Simulation summary

amorphous SiO2 with a free OH density of 1.4 nm⁻², etch step (*O)3Si(OH) + HCl(g) → (*O)2SiCl(OH) + *OH (HCl breaking the Si-O back bond), at the Si that starts bonded to O at 1.62, O at 1.64, O at 1.64 and O at 1.66 Å, whose 1.66 Å bond breaks, 1.45 nm² cell
functional: HSE06-D3(BJ)//r²SCAN+rVV10
remark: one patch of a glass that a learned potential made; one site of one small amorphous model; other bonds change too; the surface is metastable, as it has a lower form
calculated electronic band gap of the thin slab in the transition structure, with surface states included: 6.03 eV
calculated thin-slab band gap including surface states with the products adsorbed: 7.02 eV

amorphous Si3N4 with 4.3 F and 4.3 NH per nm², etch step (*N)SiF3 + F2(g) → *NF + SiF4(g) (F2 breaking the last Si-N back bond; once the site has reacted with 2 HF), at the Si that starts bonded to F at 1.57, F at 1.58, F at 1.58 and N at 1.67 Å, whose 1.67 Å bond breaks, 1.16 nm² cell
functional: HSE06-D3(BJ)//r²SCAN+rVV10
remark: one patch of a glass that a learned potential made; one site of one small amorphous model; the surface is metastable, as it has a lower form
calculated energy gap E_g of the thin slab with its surface states prior to the reaction: 5.09 eV
pre-reaction highest occupied energy level of the slab with respect to vacuum: -6.86 eV
vacuum-aligned LUMO level of the starting slab: -1.77 eV

clean Si(001)-2×1, with its top layer of Ge, reaction InCH3(g) → InCH3* (adsorption of a growth species), 2.36 nm² cell
functional: HSE06-D3(BJ)//r²SCAN+rVV10
remark: its k-points omit Γ, so the gap may be too wide
calculated gap of the thin slab with its surface states (before adsorption): 1.27 eV
highest occupied level of the slab (before adsorption, relative to vacuum): -5.49 eV
lowest unoccupied level of the slab (before adsorption, relative to vacuum): -4.22 eV
calculated gap of the thin slab with its surface states (with the molecule adsorbed): 1.21 eV
highest occupied level of the slab (with the molecule adsorbed, relative to vacuum): -5.19 eV
lowest unoccupied level of the slab (with the molecule adsorbed, relative to vacuum): -3.98 eV

Si(100)-(2×1), with one F on each dimer atom, etch step F2(g) → F (on a further Si) + F (on the site's neighbour Si and the site's own Sn), with the surface's Si-Sn (the named bond) parted (the first reaction of F2 near the Sn-Si back bond of (*Si)2SnF2; once the site has reacted with 1 F2; Sn in place of the reacting Si atom), 1.18 nm² cell
functional: HSE06-D3(BJ)//r²SCAN+rVV10
remark: its k-points omit Γ, so the gap may be too wide
calculated energy gap E_g of the thin slab with its surface states prior to the reaction: 1.85 eV
pre-reaction highest occupied energy level of the slab with respect to vacuum: -7.30 eV
vacuum-aligned LUMO level of the starting slab: -5.45 eV
calculated thin-slab band gap including surface states with the products adsorbed: 1.81 eV

AlN(10-10) terminated by Al–NH2 and N–H groups (one per surface Al and N, respectively), reaction N-AlMe(OiPr)* + N → N-Al(OiPr)(CH2)* + NH (hydrogen abstraction by a radical; following N-H* + AlMe2(OiPr) → N-AlMe(OiPr)* + CH4; the grafted Al is bonded to one N and one NH2 of the surface), 0.93 nm² cell
functional: HSE06-D3(BJ)//r²SCAN+rVV10
calculated initial band gap E_g of the thin slab with its surface states: 4.92 eV
vacuum-aligned highest occupied eigenvalue of the initial slab: -5.89 eV
E_LUMO − E_vac of the slab before reaction: -0.97 eV
calculated thin-slab band gap with surface states for the activated complex: 3.36 eV
calculated final-state band gap E_g of the thin slab (with surface states, without any gas-phase product): 3.60 eV
highest occupied level of the slab relative to the vacuum level after the reaction and removal of any gaseous product: -5.80 eV

4H-SiC(000-1) surface covered with H atoms, neutral O atom on C's site, 0.98 nm² cell
functional: HSE06-D3(BJ)//r²SCAN+rVV10
remark: includes a rearrangement of the surface; its k-points omit Γ, so the gap may be too wide
calculated gap of the thin slab with its surface states (with O in the top atomic layer): 3.71 eV
highest occupied level of the slab (with O in the top atomic layer, relative to vacuum): -4.80 eV
lowest unoccupied level of the slab (with O in the top atomic layer, relative to vacuum): -1.09 eV
calculated gap of the thin slab with its surface states (with O in the third atomic layer): 1.46 eV
highest occupied level of the slab (with O in the third atomic layer, relative to vacuum): -1.96 eV
lowest unoccupied level of the slab (with O in the third atomic layer, relative to vacuum): -0.50 eV

Ge(100)-(2×1):H with one H per dimer atom, etch step (*Ge)2(*GeH)GeH + HF(g) + H2O(g) → (*Ge)(*GeH)GeHF + *GeH + H2O(g) (HF breaking the Ge-Ge back bond, with H2O as the proton's relay), 1.28 nm² cell
functional: HSE06-D3(BJ)//r²SCAN+rVV10
remark: its k-points omit Γ, so the gap may be too wide
calculated energy gap E_g of the thin slab with its surface states prior to the reaction: 1.75 eV
pre-reaction highest occupied energy level of the slab with respect to vacuum: -5.11 eV
vacuum-aligned LUMO level of the starting slab: -3.36 eV
calculated electronic band gap of the thin slab in the transition structure, with surface states included: 1.61 eV
calculated electronic gap of the thin product slab (surface states included, no gas-phase products present): 1.77 eV
highest occupied energy level of the slab relative to vacuum after the reaction step and removal of any gaseous product: -5.39 eV